Calculated properties

* Ga9Au2Y3 [Immm, #71]: DFT (r2SCAN) field gradient Vzz (Au) -3.36 ×10²¹ V/m², field gradient's asymmetry (Au) 0.33, quadrupole coupling size (Au) 44.4 MHz, highest NQR line (Au) 22.6 MHz
* Ba3Pt2Sb4 [C2/m]: r2SCAN+rVV10 field gradient Vzz (Pt) 21.8 ×10²¹ V/m², field gradient's asymmetry (Pt) 0.81
* Au2RuZr [P4/mmm, #123]: DFT (r2SCAN) field gradient Vzz (Au) 14.0 ×10²¹ V/m², field gradient's asymmetry (Au) 0.23, quadrupole coupling size (Au) 185 MHz, highest NQR line (Au) 93.4 MHz
* ScTiIr2 [P4/mmm]: DFT (r2SCAN) field gradient Vzz (Ir) -10.6 ×10²¹ V/m², field gradient's asymmetry (Ir) 0.93, quadrupole coupling size (Ir) 209 MHz, highest NQR line (Ir) 119 MHz
* GaIrMg [I4mm, #107]: DFT (r2SCAN) field gradient Vzz (Ir) -15.7 ×10²¹ V/m², field gradient's asymmetry (Ir) 0.00
* Ga2AuRh4Cr [P4/mmm, #123]: DFT (r2SCAN) field gradient Vzz (Au) -6.91 ×10²¹ V/m², field gradient's asymmetry (Au) 0.00, quadrupole coupling size (Au) 91.4 MHz, highest NQR line (Au) 45.7 MHz
* PdIr2Fe3 [P4/mmm, #123]: DFT (r2SCAN) field gradient Vzz (Ir) 8.94 ×10²¹ V/m², field gradient's asymmetry (Ir) 0.00, quadrupole coupling size (Ir) 176 MHz, highest NQR line (Ir) 88.2 MHz
* IrVNb2 [Ama2, #40]: DFT (r2SCAN) field gradient Vzz (Ir) -2.25 ×10²¹ V/m², field gradient's asymmetry (Ir) 0.56
* Au2ZrY [Amm2, #38]: DFT (r2SCAN) field gradient Vzz (Zr) 0.17 ×10²¹ V/m², quadrupole coupling size (Zr) 0.718 MHz, highest NQR line (Zr) 0.194 MHz
* C8H6Br2HgN4 [P2_1/c, #14]: r2SCAN+rVV10 field gradient Vzz (Hg) -34.9 ×10²¹ V/m², field gradient's asymmetry (Hg) 0.68, quadrupole coupling size (Hg) 327 MHz, highest NQR line (Hg) 176 MHz
* Cu3Au2Zn8 [Cmmm]: DFT (r2SCAN) field gradient Vzz (Au) -14.9 ×10²¹ V/m², field gradient's asymmetry (Au) 0.33, quadrupole coupling size (Au) 197 MHz, highest NQR line (Au) 100 MHz
* Pt9MnLa2 [P4/mmm, #123]: DFT (r2SCAN) field gradient Vzz (Mn) -0.34 ×10²¹ V/m², field gradient's asymmetry (Mn) 0.27
* Y2AuSe [Cmcm]: DFT (r2SCAN) field gradient Vzz (Au) -25.6 ×10²¹ V/m², field gradient's asymmetry (Au) 0.62, quadrupole coupling size (Au) 339 MHz, highest NQR line (Au) 180 MHz
* AlZn2La5 [I4/mcm, #140]: DFT (r2SCAN) field gradient Vzz (Zn) 2.90 ×10²¹ V/m², field gradient's asymmetry (Zn) 0.17, quadrupole coupling size (Zn) 8.57 MHz, highest NQR line (Zn) 2.56 MHz, field gradient Vzz (Al) 0.08 ×10²¹ V/m², field gradient's asymmetry (Al) 0.00
* BaSr2Al [P4mm]: DFT (r2SCAN) field gradient Vzz (Ba) -4.39 ×10²¹ V/m², quadrupole coupling size (Ba) 25.1 MHz, highest NQR line (Ba) 12.5 MHz, field gradient Vzz (Al) -1.36 ×10²¹ V/m², quadrupole coupling size (Al) 4.81 MHz, highest NQR line (Al) 1.44 MHz
* PtNbHf2 [P4/mmm, #123]: DFT (r2SCAN) field gradient Vzz (Hf) 7.56 ×10²¹ V/m², quadrupole coupling size (Hf) 616 MHz
* LaNi3AuGa [P2/m]: DFT (r2SCAN) field gradient Vzz (Au) -24.4 ×10²¹ V/m², field gradient's asymmetry (Au) 0.78
* Bi2Au2Pd3 [C2/m, #12]: DFT (r2SCAN) field gradient Vzz (Au) -10.6 ×10²¹ V/m², field gradient's asymmetry (Au) 0.71, quadrupole coupling size (Au) 140 MHz, highest NQR line (Au) 75.5 MHz
* Co3Ni3Pt [P63/m]: DFT (r2SCAN) field gradient Vzz (Pt) -4.01 ×10²¹ V/m², field gradient's asymmetry (Pt) 0.00
* PtCoGe4 [R-3m, #166]: DFT (r2SCAN) field gradient Vzz (Pt) 5.94 ×10²¹ V/m², field gradient's asymmetry (Pt) 0.00
* Ir2MnTi3 [P4/mmm, #123]: DFT (r2SCAN) field gradient Vzz (Ir) -6.96 ×10²¹ V/m², field gradient's asymmetry (Ir) 0.00
* PbIrF7 [P-1]: r2SCAN+rVV10 field gradient Vzz (Ir) 37.7 ×10²¹ V/m², field gradient's asymmetry (Ir) 0.14, quadrupole coupling size (Ir) 743 MHz, highest NQR line (Ir) 373 MHz
* Al3PtCa [Pnma, #62]: DFT (r2SCAN) field gradient Vzz (Pt) -6.75 ×10²¹ V/m², field gradient's asymmetry (Pt) 0.87
* CaAuIn [Pnma]: DFT (r2SCAN) field gradient Vzz (Au) 22.2 ×10²¹ V/m², field gradient's asymmetry (Au) 0.13